Calculated properties

Compound, Case, Method, Remark, ΔE_diss(0 K) [eV]
gas-phase dissociation SeH(SiMe3)⁻ (in loosely held pieces) → Se(SiMe3) + H⁻, -, ωB97M-V//ωB97X-D3(BJ), not checked against measurements; the ion is at best metastable, 1.88
"the gas-phase dissociation 1,3-C4F6⁻ → CF2CFCCF2 + F⁻", "parent molecule: hexafluoro-1,3-butadiene", ωB97M-V//ωB97X-D3(BJ), not checked against measurements, 1.56
gas-phase dissociation TeH(tBu)⁺ → TeH + tBu⁺, -, ωB97M-V//ωB97X-D3(BJ), not checked against measurements, 0.59
the gas-phase dissociation VS⁻ → V + S⁻, -, ωB97M-V//ωB97X-D3(BJ), not checked against measurements; a ground state's spin is unsure; spin-contaminated, 3.33
gas-phase fragmentation [Cu(CO)₂]⁺ → [Cu(CO)]⁺ + CO, -, ωB97M-V//ωB97X-D3(BJ), not checked against measurements, 1.62
gas-phase dissociation dioxane⁺ → C4H7O2 (SMILES [CH]1COCCO1) + H⁺, "parent molecule: 1,4-dioxane", ωB97M-V//ωB97X-D3(BJ), not checked against measurements, 8.62
the gas-phase dissociation AlCl(OtBu)⁻ → Al(OtBu) + Cl⁻, -, ωB97M-V//ωB97X-D3(BJ), not checked against measurements, 1.30
the gas-phase dissociation ZrH3(SH)⁻ → ZrH3⁻ + SH, -, ωB97M-V//ωB97X-D3(BJ), not checked against measurements; a ground state's spin is unsure, 4.50
gas-phase dissociation GeMe3(StBu)⁺ → GeMe2(StBu) + CH3⁺, -, ωB97M-V//ωB97X-D3(BJ), not checked against measurements, 5.07
the gas-phase dissociation ZnEt(OtBu)⁺ → Zn(OtBu)⁺ + C2H5, -, ωB97M-V//ωB97X-D3(BJ), not checked against measurements, 2.36
gas-phase dissociation Sr(O2CH)2⁺ (rearranged) → Sr(O2CH)⁺ + O2CH, -, ωB97M-V//ωB97X-D3(BJ), not checked against measurements, 1.19
gas-phase fragmentation [RuF(OH)]⁺ → [RuF]⁺ + OH, -, ωB97M-V//ωB97X-D3(BJ), not checked against measurements; a ground state's spin is unsure, 2.79
gas-phase dissociation SeH(SMe)⁻ → SeH⁻ + SMe, -, ωB97M-V//ωB97X-D3(BJ), not checked against measurements, 0.85
gas-phase dissociation GeH3(NHMe)⁺ → GeH2(NHMe)⁺ + H, -, ωB97M-V//ωB97X-D3(BJ), not checked against measurements, 1.72
dissociation of C₂F₅COF⁻ into CF₃CF₂CO⁻ and F in the gas phase, parent molecule: pentafluoropropionyl fluoride, ωB97M-V//ωB97X-D3(BJ), not checked against measurements, 3.95
gas-phase dissociation InMe2(CF3)⁻ → InMe2 + CF3⁻, -, ωB97M-V//ωB97X-D3(BJ), not checked against measurements, 1.98